Calculated properties

Q: What does PBE give for WPdSi [Pnma, no. 62] ((001) in-plane biaxial strain of +2%)?
A: The calculated band gap Eg is 0.00 eV.